DFT results

We ran r²SCAN on Y2InGe2 (yttrium indium germanide) [#127] and found that its reflectance R at λ = 300 nm is 54 %, its visible light transmittance of a film 10 nm thick is 23 %, its variation of reflectance R with polarisation at 300 nm is 21 points and its middle principal plasma frequency normalised by the highest is 0.86.
When SnSbTe [P3m1] (wavelength: 300, thickness: 10) is calculated with PBEsol, the reflectance R at λ = 300 nm is 67 %, the localized surface plasmon resonance quality factor −ε_1/ε_2 at 300 nm is 1.52, the L* value is 90, the a* is -1, the CIELAB b* is -1 and the CIELAB chroma is 1.